| formula | space group | case | theory | remark | result |
|---|---|---|---|---|---|
| Ru2Al3 | I4/mmm, No. 139 | - | PBEsol+SOC | - | average DOS within approximately ±0.4 eV of the Fermi level 0.346 states/eV per atom |
| ScBiRu2O6 | R3, No. 146 | Mg-for-Sc substitution, on 1 of 4 sublattice sites | r2SCAN | doubtful: the average over energy may be far from the value at the Fermi level itself, and can even change the other way | average DOS within approximately ±0.4 eV of the Fermi level 0.684 states/eV per atom |
| Pt8PdAl2 | P-1, No. 2 | neutral Pt-site vacancy (site 4 of 4), 33 atoms per supercell | SOGGA | - | average DOS within approximately ±0.4 eV of the Fermi level 0.743 states/eV per atom |
| Ta3Nb5N8 | P-6m2, No. 187 | - | LAK | - | average DOS within approximately ±0.4 eV of the Fermi level 0.171 states/eV per atom |
| Ca2AgTeO6 | P1, No. 1 | neutral antisite Te on the Ca sublattice (site 1 of 2), 30 atoms per supercell | HSEsol+SOC | - | average DOS within approximately ±0.4 eV of the Fermi level 0.184 states/eV per atom |
| CoPt4Ni3 | C2/m, No. 12 | - | r2SCAN | - | average DOS within approximately ±0.4 eV of the Fermi level 0.716 states/eV per atom; degree of spin polarisation around EF -51.65 %; largest on-site spin moment 2.104 μB |
| Ta2Se | P4/nmm, No. 129 | Ge-for-Ta substitution (13-fold site), doped with 12.5% germanium | optB88-vdW | - | average DOS within approximately ±0.4 eV of the Fermi level 0.541 states/eV per atom |
| Mg2Sc3Ag | P4/mmm, No. 123 | - | r2SCAN | - | average DOS within approximately ±0.4 eV of the Fermi level 0.928 states/eV per atom |
| TaWN | P31m, No. 157 | - | rMS-RPBEl | - | average DOS within approximately ±0.4 eV of the Fermi level 0.464 states/eV per atom |
| La4YSe5 | I4/mmm, No. 139 | P-for-Se substitution (next to 6 La), on 1 of 25 sublattice sites | r2SCAN | - | average DOS within approximately ±0.4 eV of the Fermi level 0.558 states/eV per atom |
| PdAu4Ag4 | I4/mmm | - | r2SCAN | - | average DOS within approximately ±0.4 eV of the Fermi level 0.229 states/eV per atom |
| CaPt4Si2 | P4_2/mnm, No. 136 | Na-for-Ca substitution, on 1 of 4 sublattice sites | AM05 | - | average DOS within approximately ±0.4 eV of the Fermi level 0.406 states/eV per atom |